{"compound": "triclinic MgCu2SiS2TeSe", "space_group": "P1", "method": "DFT-r2SCAN", "ω_max(Γ) of the simulation cell [cm⁻¹]": 473.0, "ΔE_mix vs. C2 MgCu2SiS2Se2 and C2 MgCu2SiS2Te2 [meV/atom]": 6.890}
{"compound": "beta-cristobalite silica", "space_group": "I-42d", "system": "+2% uniaxial strain along [110]", "method": "sX-LDA", "theoretical energy band gap [eV]": 7.31, "experiment": "unstrained SiO2 (phase not stated): band gap 9.0 eV (300 K)"}
{"compound": "rhombohedral Al5PBi2Sb2", "space_group": "R3m", "system": "+1.6% biaxial strain in the (0001) plane, other dimensions held", "method": "DFT-HSE06", "theoretical energy band gap [eV]": 0.33}
{"compound": "hexagonal SrPt3Cu2", "space_group": "P6/mmm", "method": "DFT (LDA)", "formation enthalpy [eV atom⁻¹]": -0.50}
{"compound": "Be3MgSeTe3", "space_group": "R3m", "system": "-2.4% uniaxial strain along [0001]", "method": "DFT-HSE06", "mean atomic volume [Å3/atom]": 23.2}
{"compound": "cubic Rb2SiH6", "space_group": "Fm-3m", "method": "DFT-r2SCAN", "formation enthalpy [eV atom⁻¹]": -0.26}
{"compound": "AgGeBi", "space_group": "P3m1", "system": "on the lattice of AuGeBi", "method": "DFT-PBEsol", "remark": "without LO-TO splitting", "highest-frequency Γ mode without LO–TO splitting [cm⁻¹]": 148}
{"compound": "rhombohedral P2SSe2", "space_group": "R-3m", "method": "DFT (LDA)", "remark": "without LO-TO splitting", "highest-frequency Γ mode without LO–TO splitting [cm⁻¹]": 384}